Calculated properties

Crystal, Space group, System, Functional, Valence band maximum below the vacuum level [eV], expt.
zinc-blende GaP, F-43m, "(110) surface, 9.7 Å film", HSE06@PBE, 5.77, "ionisation energy 5.98 eV (single crystal, (110) face, 1x1 surface)"